Calculated properties

Task: estimate the r²SCAN+U result for the (1 2 1) VDyO3 surface in Pnma (on: anion).
Answer: adsorption energy of H on an anion -0.19 eV

Task: estimate the r2SCAN result for NbHf2C3 in P-3m1.
Answer: density 11.17 g/cm³, energy above competing phases 0 meV/atom, cohesive energy 7.95 eV/atom and states at Fermi level 0.25 per eV per atom

Task: estimate the r2SCAN result for the (20-25) surface of LiVO3 in R-3.
Answer: surface energy 0.53 J/m²

Q: What does r²SCAN+rVV10 give for GaMgAgTe3 in Cm?
A: The energy of formation is -0.51 eV per atom.

Q: What does r²SCAN+U give for Ga4Mn13Bi2Si2O28 in C2/m?
A: The energy of formation is -2.09 eV per atom.

Q: What does r2SCAN give for interstitial Ne in Pd7Au5 in C2/m?
A: The binding energy of one added Ne atom is -4.72 eV, the volume that one added Ne atom takes up is 22.2 Å³ and the change of the cell's net moment with one Ne atom added is 0.00 μB.

Q: What does r2SCAN give for the (1 1 0) Al2GeTe surface in I-42d (slab: large)?
A: The adsorption energy of CO by r2SCAN is -0.61 eV.

Task: estimate the r2SCAN result for Sn7PdPb8Te16 in Cm.
Answer: volume 33.7 Å³ per atom